Simulation summary

CdHgZnTe3 in P3m1, (11-20) surface, 9.0 Å film / HSE06@PBE / theoretical smallest direct gap: 1.853 eV
Sr4In2Ga in R-3m, rhombohedral, (10-11) facet, 9.5 Å thick layer / BEEF-vdW / density of states within about 0.2 eV of the Fermi level: 1.326 states/eV per atom
YScCSe in R3m, rhombohedral, (11-20) facet, 3.6 Å thick layer / r²SCAN+rVV10 / surface energy: 1.28 J/m2
Nb3B4 in Immm, orthorhombic / r²SCAN+rVV10 / density of states within about 0.2 eV of the Fermi level: 0.277 states/eV per atom
La3FeAl2O9 in P-3m1, neutral La vacancy (site 1 of 2), 45-atom cell / PBE0 (remark: doubtful) / theoretical widest gap near the Fermi level: 3.347 eV
ordered Ba0.5Sr0.5F in R-3m, rhombohedral, (11-20) facet, 6.6 Å thick layer / r²SCAN+SOC / work function: 2.09 eV
TaMoS2Se2 in P3m1, neutral Mo interstitial, 36-atom cell / HSE06 (remark: doubtful: the cells may differ in a second way, such as a distortion that only some of them made, so their differences needn't come from the stated change) / density of states within about 0.4 eV of the Fermi level: 0.332 states/eV per atom
tetragonal SrHfO3 in I4/mcm / DD-PBE0 / theoretical widest gap near the Fermi level: 6.436 eV / theoretical gap between filled and empty levels: 6.436 eV; vs experimental value: SrHfO3 (cubic perovskite, Pm-3m): band gap = 6.1 eV
Y4ZnC2Bi in P-6m2, hexagonal / HSE06 / density of states within about 0.2 eV of the Fermi level: 0.636 states/eV per atom
SrPtAl2 in R-3m, rhombohedral, (11-20) facet, 10.8 Å thick layer / LDA (remark: doubtful) / density of states within about 0.2 eV of the Fermi level: 0.662 states/eV per atom
LaRh6Ge3As in P-6m2, Zn substituting for Ge, 1 in 9 / HSE06 (remark: doubtful) / substitution energy: 1.17 eV
RhPt2B in Pmmn, orthorhombic, (100) facet, 8.3 Å thick layer / PBEsol (remark: doubtful: the cells may differ in a second way, such as a distortion that only some of them made, so their differences needn't come from the stated change) / density of states within about 0.2 eV of the Fermi level: 0.815 states/eV per atom
In2Ga2AlN5 in Cm, neutral N interstitial, 30-atom cell, from the pure elements / r2SCAN / defect formation energy: 3.85 eV
MgSc6SnN8 in P-42m, tetragonal, S(N) defect (next to 1 Mg and 3 Sc), site fraction 1/16 / r2SCAN / lattice constant a: 4.943 Å / lattice constant c: 9.753 Å / mean distance from the doped site to its 4 nearest neighbours: 2.428 Å / change in volume per atom: 3.412 %
1T-HfSe2 in P-3m1, In substituting for Hf, 11.1% In / rVV10 / theoretical widest gap near the Fermi level: 0.338 eV / theoretical gap between filled and empty levels: 0.000 eV; vs experimental value: undoped HfSe2 (P-3m1): band gap = 1.1 eV
Ca2Zn3Al in P6_3/mmc, hexagonal / PET-OMat-S (machine-learned potential) (remark: without LO-TO splitting) / top optical phonon: 242 cm-1
Sr2PtZn3Ga4 in P-4m2, neutral Sr vacancy, 30-atom cell / HSE06 / density of states within about 0.4 eV of the Fermi level: 0.356 states/eV per atom
In2Al2BAs4P in Cm, monoclinic / HSE06 / theoretical band gap: 0.95 eV
Hf6ZnGa2 in P-62m, hexagonal / mBEEF / density of states within about 0.4 eV of the Fermi level: 0.938 states/eV per atom
RuPt5 in P4/mmm, tetragonal, (110) facet, 5.8 Å thick layer / PBEsol / surface energy: 2.44 J/m2
In3SeF7 in P3m1, trigonal, nanosheet, 1-layer-thick film / HSE06+D3 / theoretical smallest direct gap: 4.332 eV
CrTi2NbN4 in P2/m, monoclinic, Hf(Nb) defect, site fraction 1/4 / HLE17 / density of states within about 0.4 eV of the Fermi level: 0.521 states/eV per atom / spin polarisation near the Fermi level: 22.57 % / net spin moment of the cell: 10.16 μB / largest spin moment on one atom: 3.017 μB
Mg2ZnHg7S6Se4 in C2, monoclinic / PET-OMat-S (machine-learned potential) / bulk modulus: 48 GPa
In2Ga5As2Sb5 in Imm2, orthorhombic, v(Ga)× defect (site 2 of 3), supercell size: 28 atoms, reference: pure elements / vdW-DF-cx (remark: doubtful: it includes the strain energy of another functional's geometry) / defect formation energy: 2.27 eV
Ag5Cu2 in I4/mmm, tetragonal / PBEsol / bulk modulus: 129 GPa
YbCr2Si2 in I4/mmm, tetragonal, Ca(Yb) defect, site fraction 1/5 / optB86b-vdW (remark: 4f moments left out) / density of states within about 0.4 eV of the Fermi level: 0.855 states/eV per atom / spin polarisation near the Fermi level: 12.13 % / net spin moment of the cell: 1.701 μB / largest spin moment on one atom: 0.184 μB
CaAl2Si2-type BaMg2As2, (11-20) facet, 13.4 Å thick layer / PBEsol / electron affinity: 2.83 eV
Ga5NPAs3 in Cm, monoclinic / HSE06 / energy of formation: -0.35 eV/atom
Tl2ZnF4 in I4/mmm, (001) surface, 6.9 Å film / HLE16 / ionization energy: 7.46 eV
Ba4YO5 in I4, tetragonal / SOGGA / density of states within about 0.4 eV of the Fermi level: 0.231 states/eV per atom
SrNiSi3 in I4mm, tetragonal, (100) facet, 8.3 Å thick layer / PBEsol / work function: 3.83 eV
Nb6Mo5Al in C2/m, monoclinic, Zr(Nb) defect (next to 2 Al, 6 Mo and 6 Nb), site fraction 1/12 / vdW-DF-cx (remark: doubtful: it includes the strain energy of another functional's geometry) / substitution energy: 0.15 eV